Simulation summary

Task: estimate the transition-state theory on ωB97M-V//r2SCAN+rVV10 result for tetrakis(dimethylamido)hafnium adsorbed on a full inhibitor layer of imidazole (bound by imidazole + OH* → C3H3N2* + H2O; 3.3 per nm²) on a-HfO2 with an OH site density of 6.7 sites/nm² (1.19 nm² surface unit cell, gas-phase pressure of 10 Pa) (remark: not checked against measurements; one patch of a glass that a learned potential made; with estimated vibrations).
Answer: base-10 logarithm of the equilibrium fractional coverage of the intact adsorbate at 250 °C, without reactions -2.7

Q: What does transition-state theory on r2SCAN+rVV10 give for iodoethane adsorbed on pristine (100) surface of TiN (1.16 nm² surface unit cell, gas-phase pressure of 10 Pa) (remark: not checked against measurements)?
A: The base-10 logarithm of the equilibrium fractional coverage of the intact adsorbate at 250 °C, without reactions is -6.0.